low-cristobalite SiO2 (101) facet terminated by single silanols at 4.9/nm², C atom (in a molecule with no bond to the surface; bonded to 3 H and Si; one of 3 alike) of intact adsorbed SiMe3(NMe2), 0.61 nm⁻² coverage by r2SCAN ΔSCF on r2SCAN+rVV10 geometries (remark: not checked against measurements) => XPS chemical shift of C 1s with respect to C bonded to 3 H and one Si in gaseous (dimethylamino)trimethylsilane 0.00 eV
hydroxylated monoclinic HfO2 (-111) facet with 2.3 terminal OH and 2.3 μ-OH groups per nm², C atom (in C3H8HfN; bonded to 3 H and N) of the adsorbed product of the step O-H* + (O)2Hf(NEtMe)2* → (O)3Hf(NEtMe)* + HNEtMe (earlier: Hf(NEtMe)4 binds at O-H and loses NEtMe as HNEtMe, then the grafted group loses NEtMe as HNEtMe to another O-H), 0.76 nm⁻² coverage by r2SCAN ΔSCF on r2SCAN+rVV10 geometries (remark: not checked against measurements; the product may have lower forms) => C 1s core-level shift (CLS) vs. C bonded to 3 H and N in gas-phase TEMAH, averaged over 4 such atoms -0.01 eV, ground-state (initial-state) contribution to the C 1s binding-energy shift relative to C bonded to 3 H and N in gaseous Hf(NEtMe)4, averaged over 4 such atoms 0.51 eV, final-state part of the C 1s binding-energy shift vs. the mean of 4 C atoms bonded to 3 H and N in gas-phase Hf(NEtMe)4 -0.52 eV
bare Ru(0001), C atom (bonded to 3 H and C; one of 8 alike) of intact adsorbed Ti(OiPr)4, coverage 0.63 per nm² by PBEsol ΔSCF on r2SCAN+rVV10 geometries (remark: not checked against measurements) => core-level C 1s binding-energy shift (relative to C bonded to 3 H and C in gaseous Ti(OiPr)4, after adding the adsorbate-free surface's work function) -0.15 eV